## Fe$_3$Ni$_4$ (Immm)
r²SCAN results
slope of ω(P) for the highest-energy phonon: 3.1 cm-1/GPa
−d ln ω$_{max}$/d ln V: 2.11
min. Grüneisen γ (modes ≥ 50 cm-1): 1.0
elastic bulk modulus: 196 GPa

## high-pressure clinoenstatite (magnesium metasilicate) (C2/c)
r²SCAN results
slope of ω(P) for the highest-energy phonon: 5.6 cm-1/GPa
−d ln ω$_{max}$/d ln V: 0.58
elastic bulk modulus: 112 GPa
measured: bulk modulus 104 GPa (clinoenstatite HP-C2/c, high-pressure phase)

## BiInO$_3$ (bismuth indate) (Pnma)
r²SCAN results
slope of ω(P) for the highest-energy phonon: 6.6 cm-1/GPa
−d ln ω$_{max}$/d ln V: 1.74
min. Grüneisen γ (modes ≥ 50 cm-1): -0.14
elastic bulk modulus: 148 GPa

## Pt$_2$Te$_3$ (R$\bar{3}$m)
r²SCAN+rVV10 results
slope of ω(P) for the highest-energy phonon: 2.3 cm-1/GPa
−d ln ω$_{max}$/d ln V: 0.67
min. Grüneisen γ (modes ≥ 50 cm-1): 0.1
elastic bulk modulus: 52 GPa